First-principles data

Task: estimate the PBE0-D3(BJ)/SMD//B3LYP-D4 result for the attack of F⁻(aq) that cleaves the Zr–O linkage in ZrF3–OSi(OH)3 (a molecular model of zirconium silicate) (3 additional explicit waters, etchant concentration 1 mol/L, via initial coordination of the entering group to the metal) (remark: this method missed its lab check; no saddle was found, so a constrained structure stands in for it; includes the metal's uptake of water; the metal may hold too few waters; forms with a further bridge, which can be much lower, were left out).
Answer: free energy of the third transition state (Zr-O bond breaking) with respect to the isolated reactants at 25 °C -51.0 kJ/mol